DFT results

r2SCAN+SOC gives Ta substituting for V in ZrV2B2 [I4/mmm] (1 in 10) an energy of substitution of 0.68 eV.

optB88-vdW gives Sb substituting for Cd in LiCdBO3 [P-6] (1 in 6) (remark: doubtful: it includes the strain energy of another functional's geometry) an energy of substitution of 2.63 eV.